We ran transition-state theory on optB88-vdW//r2SCAN+rVV10 (no better than guessing on published processes) on the initial uptake of bis(cyclopentadienyl)ruthenium after the inhibitor butanal (100 Pa; a full layer wherever it stays) on bare Ru(0001) versus methylated amorphous SiO2 (a model of SiOCH), with 2.8 Si-CH3 and 1.4 OH per nm² (precursor at 10 Pa) (remark: r2SCAN+rVV10 missed its lab check on sticking probabilities; first steps on ideal surfaces, not a film's selectivity; one patch of a glass that a learned potential made; the slab may have a lower form; this approach missed its lab check on selectivity; uptake on Ru(0001) may be too high; uptake on SiOCH may be too low) and found that its log10 of the uptake rate ratio of Ru(0001) to SiOCH at 150 °C is 3.7, its log10 of the uptake rate ratio of Ru(0001) to SiOCH at 250 °C is 2.0 and its log10 of the uptake rate ratio of Ru(0001) to SiOCH at 350 °C is 1.2.